Computed values

a-SiO<sub>2</sub> with OH coverage of 4.1 nm⁻², Mo atom (in C8H25MoN4; bonded to 4 N, and to 2 O of the surface) of reacted Mo(NMe2)4 (turned into C8H25MoN4 (with H from the slab, on O)), surface concentration Γ = 0.69 nm⁻² by r²SCAN ΔSCF on r²SCAN+rVV10 geometries (remark: its lab check passed, but had no case like this; one small patch, and a learned potential made the glass; the surface is metastable, as it has a lower form; its calibration, in a metal, may not carry over; other products may be lower; less sure for a transition metal in a compound) → Mo 3d5/2 core ionization energy (relative to the vacuum level of the surface with no adsorbate, calibrated using one experimental peak) 233.84 eV
diamond (C), substitutional O dopant (O<sub>C</sub>), charge -2, defect conc. 1E20 cm-3, w/o free-carrier scattering by HSE06 (partly with r²SCAN force constants) + T-matrix and Boltzmann transport (remark: the same calculation in r2SCAN missed its lab check on dopants that give free carriers; from a small supercell, whose images affect the defect strongly) → lattice thermal conductivity suppression (1 − κ<sub>L</sub>/κ<sub>L</sub>,0) at 300 K 72 %, Δ(1/κ) at 300 K 0.97 m K/kW
AlN(0001), with three F for every four top Al atoms, reaction AlCl* + F* + HCl(g) → AlCl2* + HF(g) at a top Al atom (originally bonded to 3 N and 3 F), 1.33 nm² cell by ωB97M-V//r²SCAN+rVV10 (remark: not checked against measurements; the polar slab has an unscreened field) → reaction energy for uptake of the ligand -0.06 eV
amorphous HfO<sub>2</sub> with 6.7×10¹⁴ OH/cm², reaction O-H* + AlMe2(OiPr) → O-AlMe(OiPr)* + CH4 (AlMe2(OiPr) = isopropoxodimethylaluminium), 1.19 nm² surface unit cell, gas-phase pressure of 10 Pa by transition-state theory on ωB97M-V//r²SCAN+rVV10 (remark: r2SCAN+rVV10 missed its lab check on sticking probabilities; includes a rearrangement of the surface; one patch of a glass that a learned potential made; with estimated vibrations) → base-10 logarithm of the unimolecular rate constant from the adsorbed state in s⁻¹ at 250 °C 2.1
amorphous InGaZnO4 (cooled at 3 K/ps), In atom (bonded to 6 O; to 5 O without the defect; 3.09 Å from the defect) at an O vacancy (charge 0; the missing O was bonded to 3 In and 1 Zn; nearest metals Zn at 1.7 Å, In at 1.8 Å, In at 2.6 Å, In at 3.1 Å and In at 3.3 Å) by LAK on r²SCAN geometries (remark: such values missed their lab check, which had only other elements; a learned potential made the glass) → ¹¹⁵In NQCC (C_Q) 270 MHz
reaction Mo(acac)3* + H* → Mo(acac)2* + Hacac* on Mo(110), Hacac: acetylacetone (enol), acac: acetylacetonate by harmonic transition-state theory on rev-vdW-DF2 (remark: this method missed its lab check on barriers; the saddle is only one stage's, and another may be higher; a much lower path may exist; DFT didn't follow the whole path) → log10 of the forward rate coefficient in s⁻¹ per surface site at 200 °C, for unit coverages of the reactants -9.1, log10 of the forward rate coefficient in s⁻¹ per surface site at 300 °C, for unit coverages of the reactants -4.9, log10 of the forward rate coefficient in s⁻¹ per surface site at 400 °C, for unit coverages of the reactants -2.0, log₁₀(k_−1/s⁻¹), reverse step, per site with θ = 1 for each reacting adsorbate, T = 300 °C -3.1
wurtzite ZnO with Mg on 66.7% of the cation sites, (0001) film at -2% biaxial strain, one quasi-random Mg32Zn16O48 cell, uniform polarization reversal through the layered hexagonal structure by PBEsol → c-axis spontaneous polarization, half the polarization change on switching 87.4 μC cm⁻²
Cu (223) surface (space group #225), vicinal to (111), no surface reconstruction by LDA on rescaled PBEsol geometries (remark: not checked against measurements) → surface energy 1.95 J/m²; vs expt.: Cu (Fm-3m): mean surface energy = 1.7 J/m² (approximate, solid-vapour)
Ru(0001) surface with a monolayer of hydrogen adsorbed at fcc hollow sites, Cl atom (bonded to Al; one of 3 alike) of intact adsorbed AlCl3, surface concentration Γ = 0.99 nm⁻² by r²SCAN ΔSCF on r²SCAN+rVV10 geometries (remark: not checked against measurements) → BE(Cl 2p3/2) + Φ(adsorbate-free surface) − BE(Cl 2p3/2, Cl bonded to Al in AlCl<sub>3</sub> gas) -3.54 eV, initial-state component of the Cl 2p3/2 binding energy shift with respect to Cl bound to Al in gaseous AlCl<sub>3</sub>, vacuum-referenced by adding the adsorbate-free surface's work function -1.44 eV, final-state component ΔE<sub>final</sub> of the Cl 2p3/2 shift from Cl bonded to Al in AlCl<sub>3</sub> gas, after addition of the work function of the surface without adsorbate -2.10 eV
gas-phase reaction SiCl2(OiPr)2 → SiCl(OiPr)2 + Cl by PBE0-D3(BJ) → bond dissociation enthalpy (BDE) at 298 K 474.3 kJ mol⁻¹, ΔrS(298 K, 1 bar) 156 J/(mol K)
wurtzite GaN with Y on 33.3% of the cation sites, (0001) film at +2% biaxial strain, one quasi-random Ga32Y16N48 cell by PBEsol (remark: not checked against measurements) → cell length a 3.465 Å, c-axis lattice constant 5.177 Å
uncovered W(110) substrate, one impact of a neutral 15 eV Ar atom, incident along the normal, aimed at a point 0.1 Å from the middle of the widest gap between the top atoms, on a line that passes 1.57 Å from W at the top and 1.73 Å from W at the top, slab at 0 K, at the moment of the greatest force on the projectile by r2SCAN (remark: not checked against measurements; one trajectory, not a mean) → system potential energy measured from that of the unperturbed target and the free projectile 12.20 eV
an adlayer of atomic P on Al/Ni-terminated NiAl(110), 0.94 nm² cell by optB88-vdW//rev-vdW-DF2 (remark: not checked against measurements) → average formation energy per adsorbate at a coverage of 14.9 nm⁻², relative to gas-phase PH<sub>3</sub> and H<sub>2</sub> -0.46 eV, average formation energy per adsorbate at a coverage of 17.0 nm⁻², relative to gas-phase PH<sub>3</sub> and H<sub>2</sub> -0.40 eV
wz-GaN:Zn,Hf with 16.7% Zn and 16.7% Hf as percentages of all cation sites, (0001) film, +2% biaxial strain, one Ga<sub>32</sub>Zn<sub>8</sub>Hf<sub>8</sub>N<sub>48</sub> SQS, single-domain by PBEsol (remark: not checked against measurements) → stress-form piezoelectric constant (e33) 2.27 C/m², stress-form piezoelectric constant (e31) -0.33 C/m², stress-form piezoelectric constant (e15) -0.16 C/m², e31,f piezoelectric coefficient of a substrate-clamped film -1.40 C/m²
gas-phase reaction MoO2Br → MoOBr + O by a collision-limit estimate on r²SCAN-D4//PBE0-D3(BJ) with Lindemann falloff (remark: not checked against measurements) → log10 of the upper-bound first-order rate constant (s⁻¹) at 300 °C under 100 Pa of N<sub>2</sub> -43.0
gaseous HfI3, name: hafnium triiodide by binary-encounter-Bethe (BEB) theory on Hartree-Fock orbitals with an ωB97M-V threshold (remark: not checked against measurements; Hartree-Fock's electronic state may differ from DFT's) → ionization rate constant K<sub>iz</sub> for Maxwellian electrons at T<sub>e</sub> = 2 eV 1.1e-15 m³/s, ionization rate constant K<sub>iz</sub> for Maxwellian electrons at T<sub>e</sub> = 3 eV 7.5e-15 m³/s, ionization rate constant K<sub>iz</sub> for Maxwellian electrons at T<sub>e</sub> = 5 eV 4.1e-14 m³/s, ionization rate constant K<sub>iz</sub> for Maxwellian electrons at T<sub>e</sub> = 10 eV 1.8e-13 m³/s